* V₃Pd₅Cu intermetallic (Imm2, orthorhombic): r²SCAN ΔEf -0.3 eV/atom
* copper zinc oxide (Cu₃ZnO₄) (C222, orthorhombic): r²SCAN ΔEf -1.0 eV/atom